| Compound | Case | Functional | Remark | Removal energy (at the easiest site found, with any ligands taken from the surface) [eV] |
|---|---|---|---|---|
| F-covered 4H-SiC(11-20) (bare starting surface, 18.6 F nm⁻²) | removal of one surface atom as CF4(g), A = 1.07 nm² per surface cell | r2SCAN+rVV10 | not checked against measurements; a rebuilt layer, which a real surface needn't reach; an upper bound | 6.84 |